{"compound": "CO(ads) on Ru(10-11)", "method": "rev-vdW-DF2", "remark": "this method missed its lab check", "adsorbate binding energy (negative = attractive) [eV]": -2.19, "ΔE_form with CH4, H2O and H2 gases as the energy reference [eV]": 0.56}
{"compound": "amorphous In-Ga-Zn-O (In:Ga:Zn = 1:3:2)", "system": "Ga atom (bonded to 4 O; 2.39 Å from the defect) at interstitial H (charge -1; as H on metal; nearest metals Ga at 1.6 Å, Ga at 2.4 Å, Zn at 2.4 Å, Ga at 2.8 Å and Zn at 2.9 Å)", "method": "DFT-r2SCAN", "remark": "such values missed their lab check; a learned potential made the glass; usually not the lowest form at this charge; includes a lasting rearrangement of the glass", "gallium-71 quadrupolar coupling C_Q [MHz]": 21.7, "electric field gradient asymmetry parameter": 0.36}
{"compound": "B-tantalum(V) oxide", "space_group": "No. 15", "system": "Be_Ta defect, with the pure elements as reservoirs", "method": "r2SCAN with HSE06 band edges", "remark": "not checked against measurements", "midgap formation energy [eV]": 5.96, "favoured charge state with the Fermi energy at the middle of the band gap [e]": -3}
{"compound": "amorphous In-Ga-Zn-O (In:Ga:Zn = 2:1:2)", "system": "O atom (neighbours In at 2.13 Å (which has 5 O), In at 2.20 Å (6 O), In at 2.22 Å (5 O), In at 2.52 Å (6 O); 2.34 Å from the defect) at an O vacancy (charge +2; the missing O was bonded to 3 In and 1 Zn; nearest metals In at 2.1 Å, Zn at 2.1 Å, In at 2.3 Å, In at 2.7 Å and In at 3.3 Å)", "method": "r2SCAN ΔSCF", "remark": "not checked against measurements; a learned potential made the glass; without the cell's charged background, about 0.2 eV higher per unit of positive charge", "O 1s BE shift vs. mean O BE of the defect-free film [eV]": -0.50}
{"compound": "tetragonal P42/nmc Hf0.5Zr0.5O2 with Si substituting 18.8% of the cations", "system": "stress-free, one quasi-random Hf13Zr13Si6O64 cell", "method": "r2SCAN+rVV10", "remark": "this method missed its lab check; the monoclinic phase is strongly distorted; the tetragonal cell is distorted, and is tetragonal only on average", "total energy relative to monoclinic [meV per formula unit]": -45.1}
{"compound": "gas-phase dissociative ionization e⁻ + ZrF4(SMe2) → ZrF3(SMe2) + F⁺ + 2 e⁻", "method": "PBE0-D3(BJ)//ωB97X-D3(BJ)", "remark": "not checked against measurements", "thermodynamic threshold energy at 0 K [eV]": 23.99}
{"compound": "gas-phase reaction Al(OMe)3 + H2S → Al(OMe)2(SH) + MeOH", "method": "PBE0-D3(BJ)", "remark": "not checked against measurements; the saddle lies below the separated products; the reactants first form a complex; the barrier from the reactants' complex may be much higher", "ΔH‡ (298 K), one step, relative to separated reactants [kJ mol⁻¹]": -34.9, "S(TS) − ΣS(separated reactants) at 298 K and 1 bar, one step [J/(mol K)]": -145}
{"compound": "the reaction cyclo[C(CH2CH3)CH2CH2CH2CHCH]* → cyclo[C(CH2CH3)CH2CH2CHCHCH]* + H* on Mo(110)", "method": "RPBE//rev-vdW-DF2", "remark": "not checked against measurements", "reaction energy for separately adsorbed reactants and products [eV]": -0.49}
{"compound": "one Li atom on free-standing pristine monolayer MoS2 in the 1H phase, under 2% biaxial tension", "method": "RPBE on r2SCAN+rVV10 geometries", "remark": "the same calculation in r2SCAN+rVV10 missed its lab check", "binding energy at the global-minimum site with respect to the free atom, positive if bound [eV]": 1.72}
{"compound": "the aqueous reaction H3PO4 + Si(OH)3(OGe(OH)3) → P(O)(OH)2(OGe(OH)3) + Si(OH)4", "system": "undissociated molecules at 1 mol/L in pure water, no explicit solvent", "method": "DLPNO-CCSD(T)/CBS//B3LYP-D4 plus ωB97M-V/SMD solvation", "remark": "checked against only a few measurements", "Gibbs free energy of reaction at 25 °C [kJ mol⁻¹]": 2.0}
{"compound": "single Ag atom on S-deficient freestanding monolayer GaS, one S atom removed from the top surface", "method": "rev-vdW-DF2 on r2SCAN+rVV10 geometries", "remark": "the same calculation in r2SCAN+rVV10 missed its lab check", "binding energy at the global-minimum site with respect to the free atom, positive if bound [eV]": 1.63, "saddle-point energy for permeation relative to the free atom [eV]": 0.38, "energy of the most strongly bound site measured from the adatom state on the pristine sheet [eV]": -1.16, "ETS for penetration vs. adatom on the pristine sheet [eV]": 0.86}
{"compound": "gas-phase reaction Mo(CO)5 → Mo(CO)4 + CO", "method": "a collision-limit estimate on ωB97M-V//PBE0-D3(BJ)", "remark": "not checked against measurements", "log10 of an upper bound on the high-pressure rate constant in s⁻¹ at 200 °C": 2.0, "log10 of an upper bound on the high-pressure rate constant in s⁻¹ at 300 °C": 4.8, "log10 of an upper bound on the high-pressure rate constant in s⁻¹ at 400 °C": 6.8}